According to r2SCAN with spin–orbit coupling, potassium hexafluoroantimonate(V) (KSbF6) [P42/mcm] has a spin-splitting energy ΔE (VB) of 0.00 meV, a valence-band spin-splitting coefficient α of 0.00 eV Å, a CB spin splitting of 0.00 meV and a conduction band spin splitting parameter α_c of 0.00 eV Å.